Relaxed structures from a DFT study of Te on Si's site at the 90° Shockley partial in Si (Fd-3m)

They can include metastable forms and reference structures, such as a clean host or a free molecule. Learned potentials proposed many of the starting structures, and made any amorphous part.

The defect in the dipole's cell (Si575Te, charge +2, net moment 0.6 μB), relaxed in r2SCAN:
576
Lattice="18.8433 -18.9121 -0.0004 21.0148 18.9121 -0.0003 0 0 15.3992" pbc="T T T"
Si 16.459 -12.983 0.044
Si 23.084 -12.99 0.046
Si 18.674 -12.199 0.039
Si 25.258 -12.155 0.039
Si 11.93 -9.847 0.03
Si 18.637 -9.838 -0.002
Si 14.169 -9.047 -0.002
Si 9.706 -5.789 0.047
Si 30.75 3.38 0.046
Si 30.725 5.799 0.036
Si 32.956 6.667 0.043
Si 26.256 9.06 0.003
Si 28.496 9.857 0.032
Si 15.175 12.167 0.03
Si 21.758 12.213 0.037
Si 17.349 13 0.037
Si 23.973 12.999 0.047
Si 21.01 -16.15 0.099
Si 16.564 -15.343 0.084
Si 7.477 -6.656 0.051
Si 9.695 -3.374 0.068
Si 31.834 -2.912 0.079
Si 5.072 -2.75 0.107
Si 35.366 2.765 0.091
Si 8.646 2.896 0.13
Si 4.345 3.568 0.102
Si 17.254 15.353 0.085
Si 23.875 15.359 0.089
Si 19.43 16.164 0.091
Si 37.972 -0.388 0.171
Si 2.489 0.404 0.188
Si 35.724 0.412 0.213
Si 31.677 -0.605 0.281
Si 4.743 -0.394 0.259
Si 9.089 0.618 0.532
Si 11.358 0.627 1.425
Te 29.065 -0.522 1.688
Si 15.737 -0.397 1.692
Si 24.646 0.418 1.716
Si 26.371 -3.6 1.829
Si 13.146 -3.475 1.824
Si 19.891 -3.542 1.832
Si 28.614 -3.063 1.836
Si 15.444 -2.743 1.821
Si 22.126 -2.736 1.826
Si 22.39 -0.385 1.764
Si 17.996 0.395 1.757
Si 18.281 2.745 1.817
Si 24.956 2.76 1.831
Si 11.775 2.909 1.784
Si 27.255 3.489 1.837
Si 13.988 3.596 1.802
Si 20.515 3.552 1.831
Si 14.053 5.935 1.844
Si 15.292 -9.837 1.928
Si 21.941 -9.846 1.92
Si 28.519 -9.796 1.869
Si 17.523 -9.055 1.918
Si 24.138 -9.044 1.912
Si 30.741 -6.787 1.865
Si 17.554 -6.691 1.877
Si 24.149 -6.701 1.875
Si 13.083 -5.856 1.879
Si 19.786 -5.902 1.871
Si 26.357 -5.941 1.857
Si 20.629 5.912 1.869
Si 27.337 5.87 1.886
Si 16.258 6.702 1.865
Si 22.861 6.704 1.879
Si 9.685 6.799 1.862
Si 16.284 9.047 1.905
Si 22.899 9.067 1.918
Si 11.904 9.808 1.866
Si 25.13 9.849 1.93
Si 18.48 9.854 1.915
Si 17.697 -16.14 2.017
Si 19.897 -15.349 2.016
Si 13.091 -13.015 1.975
Si 19.785 -12.993 1.97
Si 15.319 -12.208 1.964
Si 21.984 -12.201 1.965
Si 10.814 -9.027 1.956
Si 10.826 -6.622 1.96
Si 32.921 -5.983 1.96
Si 6.321 -5.888 1.981
Si 32.87 -3.652 2.025
Si 6.248 -3.515 2.019
Si 34.999 -2.757 2.016
Si 8.468 -2.65 2.029
Si 31.96 2.661 2.008
Si 5.439 2.767 2.038
Si 34.184 3.526 2.006
Si 7.569 3.66 2.042
Si 7.507 5.992 1.971
Si 29.599 6.624 1.953
Si 29.611 9.031 1.956
Si 18.446 12.209 1.957
Si 25.109 12.22 1.967
Si 20.644 13.004 1.967
Si 20.54 15.361 2.011
Si 22.739 16.152 2.021
Si 1.419 -0.399 2.106
Si 34.64 -0.408 2.149
Si 39.028 0.413 2.097
Si 5.809 0.42 2.207
Si 32.358 0.321 2.3
Si 8.088 -0.314 2.392
Si 12.371 -0.306 3.419
Si 14.663 0.405 3.593
Si 12.024 -2.648 3.741
Si 19.068 -0.4 3.69
Si 25.562 -0.408 3.688
Si 21.319 0.412 3.699
Si 14.995 2.749 3.72
Si 17.216 3.538 3.745
Si 10.773 3.758 3.733
Si 18.632 -9.844 3.848
Si 25.221 -9.828 3.842
Si 14.165 -9.052 3.848
Si 20.847 -9.054 3.841
Si 27.419 -9.056 3.797
Si 14.193 -6.67 3.809
Si 20.871 -6.696 3.802
Si 27.417 -6.736 3.786
Si 29.643 -6.081 3.787
Si 16.447 -5.904 3.797
Si 23.083 -5.897 3.797
Si 29.663 -3.778 3.799
Si 16.545 -3.54 3.753
Si 23.168 -3.543 3.763
Si 18.805 -2.752 3.754
Si 25.384 -2.76 3.763
Si 27.751 0.398 3.751
Si 28.352 2.7 3.784
Si 21.598 2.763 3.755
Si 23.856 3.556 3.763
Si 17.323 5.896 3.786
Si 23.967 5.918 3.801
Si 10.779 6.063 3.775
Si 12.998 6.739 3.772
Si 19.537 6.7 3.798
Si 26.221 6.682 3.815
Si 13.003 9.06 3.794
Si 19.573 9.059 3.836
Si 15.2 9.834 3.833
Si 21.787 9.852 3.847
Si 21.008 -16.153 3.949
Si 16.557 -15.349 3.933
Si 16.453 -12.989 3.894
Si 23.081 -12.994 3.896
Si 18.669 -12.204 3.889
Si 25.255 -12.161 3.889
Si 11.925 -9.853 3.88
Si 7.477 -6.657 3.9
Si 9.707 -5.789 3.896
Si 9.697 -3.374 3.917
Si 35.358 2.758 3.943
Si 30.721 3.363 3.91
Si 30.71 5.787 3.891
Si 32.944 6.658 3.895
Si 26.256 9.062 3.851
Si 28.496 9.856 3.88
Si 15.173 12.168 3.88
Si 21.758 12.213 3.887
Si 17.347 13.003 3.886
Si 23.973 12.998 3.897
Si 17.247 15.356 3.936
Si 23.875 15.358 3.939
Si 19.426 16.162 3.942
Si 31.779 -2.878 3.953
Si 5.073 -2.75 3.957
Si 37.949 -0.393 4.021
Si 2.489 0.403 4.037
Si 8.648 2.896 3.979
Si 4.344 3.566 3.951
Si 4.744 -0.394 4.108
Si 35.687 0.402 4.072
Si 31.31 -0.595 4.296
Si 9.092 0.618 4.381
Si 29.055 -0.618 5.346
Si 11.36 0.628 5.274
Si 15.737 -0.396 5.543
Si 22.342 -0.385 5.648
Si 17.997 0.395 5.61
Si 24.573 0.425 5.632
Si 11.775 2.91 5.633
Si 28.519 -9.8 5.72
Si 30.743 -6.798 5.723
Si 17.551 -6.694 5.728
Si 24.155 -6.698 5.726
Si 13.082 -5.856 5.729
Si 19.782 -5.905 5.723
Si 26.362 -5.933 5.707
Si 26.417 -3.596 5.683
Si 13.146 -3.475 5.674
Si 19.882 -3.545 5.687
Si 28.629 -2.903 5.67
Si 15.444 -2.743 5.672
Si 22.113 -2.739 5.687
Si 18.28 2.744 5.668
Si 24.944 2.765 5.692
Si 27.242 3.515 5.715
Si 13.989 3.596 5.652
Si 20.514 3.552 5.684
Si 14.053 5.935 5.694
Si 20.629 5.912 5.719
Si 27.327 5.888 5.746
Si 16.258 6.702 5.714
Si 22.861 6.704 5.731
Si 9.686 6.796 5.712
Si 11.905 9.8 5.72
Si 13.088 -13.017 5.825
Si 19.784 -12.994 5.82
Si 15.316 -12.211 5.813
Si 21.983 -12.201 5.814
Si 15.29 -9.839 5.778
Si 21.942 -9.846 5.771
Si 17.521 -9.057 5.768
Si 10.813 -9.026 5.806
Si 24.139 -9.042 5.762
Si 10.826 -6.622 5.809
Si 32.918 -5.979 5.806
Si 6.322 -5.888 5.83
Si 7.507 5.99 5.821
Si 29.594 6.629 5.807
Si 16.283 9.047 5.754
Si 29.61 9.034 5.807
Si 22.9 9.067 5.768
Si 25.131 9.849 5.781
Si 18.479 9.854 5.764
Si 18.445 12.21 5.805
Si 25.111 12.219 5.816
Si 20.644 13.003 5.816
Si 17.695 -16.142 5.865
Si 19.895 -15.35 5.865
Si 32.858 -3.645 5.87
Si 6.25 -3.516 5.868
Si 34.991 -2.759 5.869
Si 8.47 -2.651 5.878
Si 39.021 0.41 5.941
Si 31.955 2.656 5.866
Si 5.441 2.766 5.886
Si 34.18 3.523 5.855
Si 7.57 3.659 5.892
Si 20.539 15.36 5.86
Si 22.738 16.151 5.87
Si 1.415 -0.401 5.951
Si 34.613 -0.414 6.016
Si 5.814 0.42 6.054
Si 8.091 -0.314 6.24
Si 32.323 0.313 6.179
Si 12.371 -0.306 7.269
Si 28.028 0.323 7.322
Si 14.663 0.405 7.444
Si 25.732 -0.395 7.475
Si 27.421 -9.053 7.647
Si 27.423 -6.734 7.633
Si 29.642 -6.058 7.631
Si 16.446 -5.904 7.648
Si 23.092 -5.889 7.645
Si 29.652 -3.754 7.606
Si 16.542 -3.54 7.605
Si 23.19 -3.532 7.61
Si 18.8 -2.752 7.609
Si 25.41 -2.738 7.593
Si 12.023 -2.648 7.591
Si 19.053 -0.399 7.554
Si 21.295 0.416 7.574
Si 14.994 2.749 7.571
Si 28.394 2.665 7.606
Si 21.593 2.765 7.611
Si 17.216 3.538 7.595
Si 23.852 3.56 7.622
Si 10.772 3.757 7.584
Si 17.324 5.894 7.635
Si 10.778 6.061 7.626
Si 12.998 6.737 7.624
Si 19.537 6.699 7.647
Si 13.003 9.057 7.647
Si 16.455 -12.987 7.743
Si 23.082 -12.993 7.745
Si 18.671 -12.202 7.738
Si 25.256 -12.16 7.739
Si 11.928 -9.848 7.73
Si 18.635 -9.841 7.698
Si 25.223 -9.826 7.691
Si 20.85 -9.05 7.69
Si 14.166 -9.048 7.698
Si 14.193 -6.668 7.659
Si 20.878 -6.691 7.652
Si 9.706 -5.789 7.746
Si 30.718 5.799 7.742
Si 23.964 5.921 7.656
Si 26.217 6.69 7.674
Si 32.949 6.666 7.745
Si 19.573 9.059 7.685
Si 26.254 9.067 7.706
Si 15.2 9.834 7.681
Si 21.788 9.851 7.697
Si 28.495 9.858 7.731
Si 15.172 12.169 7.725
Si 21.759 12.212 7.735
Si 17.347 13.001 7.735
Si 23.975 12.997 7.745
Si 21.011 -16.152 7.796
Si 16.559 -15.347 7.781
Si 7.477 -6.655 7.75
Si 9.697 -3.373 7.768
Si 31.779 -2.887 7.81
Si 5.075 -2.751 7.804
Si 35.36 2.759 7.79
Si 8.647 2.895 7.83
Si 30.728 3.384 7.756
Si 4.346 3.567 7.8
Si 17.248 15.354 7.784
Si 23.878 15.358 7.786
Si 19.426 16.162 7.79
Si 37.951 -0.392 7.868
Si 2.497 0.404 7.877
Si 35.69 0.403 7.916
Si 4.749 -0.395 7.952
Si 31.329 -0.608 8.187
Si 9.091 0.618 8.232
Si 11.358 0.627 9.125
Si 29.075 -0.614 9.157
Si 15.73 -0.396 9.399
Si 24.672 0.41 9.426
Si 26.432 -3.584 9.518
Si 13.144 -3.474 9.525
Si 19.894 -3.54 9.535
Si 28.648 -2.896 9.501
Si 15.441 -2.742 9.523
Si 22.128 -2.733 9.529
Si 22.407 -0.384 9.473
Si 17.987 0.397 9.47
Si 18.277 2.746 9.521
Si 24.97 2.755 9.531
Si 11.774 2.909 9.484
Si 27.271 3.489 9.537
Si 13.988 3.596 9.504
Si 20.511 3.555 9.537
Si 14.052 5.935 9.546
Si 15.293 -9.835 9.627
Si 21.946 -9.843 9.62
Si 28.52 -9.799 9.569
Si 17.525 -9.054 9.618
Si 24.142 -9.037 9.611
Si 30.741 -6.787 9.565
Si 17.556 -6.69 9.578
Si 24.162 -6.693 9.573
Si 13.082 -5.855 9.579
Si 19.788 -5.9 9.572
Si 26.368 -5.923 9.551
Si 20.627 5.914 9.572
Si 27.338 5.87 9.586
Si 16.258 6.701 9.563
Si 22.858 6.707 9.584
Si 9.686 6.797 9.562
Si 16.285 9.044 9.599
Si 22.898 9.069 9.62
Si 11.904 9.808 9.568
Si 18.481 9.852 9.613
Si 25.129 9.853 9.634
Si 17.703 -16.138 9.711
Si 19.901 -15.347 9.712
Si 13.094 -13.011 9.673
Si 19.788 -12.99 9.668
Si 15.321 -12.206 9.662
Si 21.986 -12.198 9.663
Si 10.814 -9.024 9.656
Si 10.826 -6.62 9.659
Si 32.922 -5.985 9.655
Si 6.322 -5.887 9.681
Si 32.869 -3.654 9.715
Si 6.249 -3.515 9.718
Si 34.999 -2.759 9.718
Si 8.469 -2.65 9.728
Si 31.966 2.664 9.709
Si 5.439 2.767 9.736
Si 34.188 3.53 9.703
Si 7.568 3.66 9.742
Si 7.507 5.991 9.67
Si 29.597 6.634 9.655
Si 29.61 9.037 9.657
Si 18.449 12.206 9.652
Si 25.109 12.222 9.668
Si 20.647 13.001 9.664
Si 20.545 15.358 9.704
Si 22.743 16.151 9.716
Si 1.433 -0.399 9.791
Si 39.049 0.416 9.772
Si 34.641 -0.41 9.869
Si 5.81 0.42 9.905
Si 32.359 0.325 10.031
Si 8.088 -0.314 10.091
Si 12.366 -0.306 11.121
Si 28.065 0.319 11.163
Si 25.765 -0.394 11.321
Si 14.656 0.406 11.296
Si 29.66 -3.743 11.446
Si 25.424 -2.735 11.432
Si 12.021 -2.648 11.442
Si 19.078 -0.399 11.394
Si 21.335 0.411 11.401
Si 14.992 2.749 11.421
Si 28.408 2.664 11.449
Si 17.212 3.541 11.447
Si 10.772 3.757 11.434
Si 18.639 -9.837 11.547
Si 25.225 -9.823 11.54
Si 14.169 -9.045 11.548
Si 20.854 -9.046 11.539
Si 27.423 -9.048 11.495
Si 14.196 -6.665 11.508
Si 20.883 -6.687 11.501
Si 27.427 -6.728 11.478
Si 29.646 -6.048 11.479
Si 16.449 -5.901 11.497
Si 23.098 -5.884 11.492
Si 16.547 -3.538 11.453
Si 23.201 -3.527 11.455
Si 18.807 -2.75 11.454
Si 21.605 2.763 11.455
Si 23.865 3.553 11.459
Si 17.322 5.898 11.486
Si 23.97 5.915 11.502
Si 10.778 6.062 11.476
Si 12.996 6.742 11.474
Si 19.535 6.702 11.499
Si 26.223 6.681 11.513
Si 13.001 9.063 11.496
Si 19.572 9.061 11.536
Si 15.203 9.826 11.528
Si 21.787 9.854 11.548
Si 21.009 -16.151 11.648
Si 16.571 -15.339 11.629
Si 16.462 -12.98 11.592
Si 23.083 -12.991 11.595
Si 18.677 -12.197 11.587
Si 25.257 -12.158 11.589
Si 11.931 -9.844 11.579
Si 7.476 -6.655 11.601
Si 9.706 -5.789 11.596
Si 9.695 -3.373 11.618
Si 35.377 2.768 11.634
Si 30.739 3.393 11.598
Si 30.723 5.806 11.588
Si 32.955 6.671 11.593
Si 26.256 9.061 11.553
Si 28.495 9.859 11.581
Si 15.181 12.157 11.567
Si 21.758 12.214 11.587
Si 17.353 12.996 11.582
Si 23.973 13 11.598
Si 17.261 15.347 11.627
Si 23.876 15.36 11.638
Si 19.437 16.16 11.635
Si 31.795 -2.893 11.652
Si 5.073 -2.75 11.656
Si 38.001 -0.39 11.699
Si 2.49 0.404 11.731
Si 35.77 0.419 11.727
Si 8.646 2.896 11.68
Si 4.345 3.567 11.651
Si 4.745 -0.394 11.805
Si 31.383 -0.608 12.023
Si 9.087 0.618 12.083
Si 29.133 -0.613 13.007
Si 11.354 0.627 12.976
Si 15.736 -0.396 13.242
Si 28.652 -2.883 13.344
Si 22.414 -0.384 13.321
Si 17.997 0.396 13.307
Si 24.682 0.41 13.265
Si 11.773 2.909 13.334
Si 28.52 -9.795 13.418
Si 30.741 -6.779 13.415
Si 17.558 -6.687 13.427
Si 24.165 -6.69 13.422
Si 13.083 -5.855 13.429
Si 19.79 -5.898 13.42
Si 26.372 -5.921 13.398
Si 26.438 -3.582 13.361
Si 13.145 -3.474 13.374
Si 19.896 -3.539 13.382
Si 15.444 -2.742 13.371
Si 22.132 -2.733 13.374
Si 18.281 2.745 13.367
Si 24.97 2.757 13.379
Si 27.27 3.494 13.373
Si 13.986 3.597 13.353
Si 20.515 3.553 13.38
Si 14.052 5.935 13.394
Si 20.629 5.912 13.419
Si 27.34 5.874 13.434
Si 16.257 6.703 13.415
Si 22.861 6.704 13.429
Si 9.685 6.8 13.412
Si 11.903 9.814 13.42
Si 13.105 -12.999 13.521
Si 19.788 -12.99 13.519
Si 15.329 -12.198 13.512
Si 21.986 -12.197 13.514
Si 15.297 -9.83 13.477
Si 21.947 -9.841 13.47
Si 10.815 -9.024 13.506
Si 17.528 -9.05 13.467
Si 24.144 -9.035 13.46
Si 10.827 -6.62 13.509
Si 32.933 -6.003 13.497
Si 6.321 -5.888 13.531
Si 32.891 -3.679 13.544
Si 31.992 2.688 13.543
Si 34.208 3.546 13.549
Si 7.507 5.992 13.52
Si 29.6 6.632 13.503
Si 16.283 9.048 13.454
Si 29.611 9.036 13.506
Si 22.899 9.067 13.468
Si 25.131 9.849 13.481
Si 18.48 9.854 13.465
Si 18.447 12.208 13.506
Si 25.109 12.22 13.517
Si 20.645 13.004 13.517
Si 17.7 -16.138 13.565
Si 19.899 -15.347 13.565
Si 6.247 -3.515 13.569
Si 35.015 -2.766 13.557
Si 8.467 -2.65 13.579
Si 39.037 0.415 13.638
Si 5.439 2.767 13.587
Si 7.569 3.661 13.592
Si 20.542 15.361 13.559
Si 22.74 16.153 13.57
Si 1.425 -0.398 13.651
Si 34.752 -0.406 13.663
Si 5.808 0.42 13.756
Si 32.528 0.374 13.758
Si 8.086 -0.314 13.942
Si 28.02 0.382 14.917
Si 12.37 -0.306 14.969
Si 14.662 0.405 15.142
Si 19.071 -0.399 15.238
Si 25.745 -0.399 15.18
Si 21.324 0.412 15.242
Si 27.425 -9.042 15.346
Si 20.881 -6.688 15.35
Si 27.428 -6.718 15.329
Si 29.65 -6.034 15.334
Si 16.449 -5.902 15.346
Si 23.096 -5.886 15.341
Si 29.676 -3.716 15.284
Si 16.546 -3.539 15.302
Si 23.193 -3.528 15.304
Si 18.806 -2.751 15.301
Si 25.42 -2.743 15.274
Si 12.022 -2.648 15.291
Si 14.994 2.749 15.269
Si 28.407 2.7 15.302
Si 21.601 2.763 15.302
Si 17.215 3.539 15.294
Si 23.861 3.554 15.305
Si 10.771 3.758 15.284
Si 17.323 5.896 15.336
Si 23.968 5.916 15.35
Si 10.778 6.063 15.325
Si 12.997 6.74 15.323
Si 19.537 6.7 15.347
Si 13.003 9.061 15.343
Si 25.227 -9.82 15.39
Si 20.852 -9.048 15.389
Si 14.195 -6.666 15.358
Si 26.223 6.679 15.363
Si 19.573 9.06 15.386
Si 15.201 9.833 15.384
Si 21.787 9.852 15.397
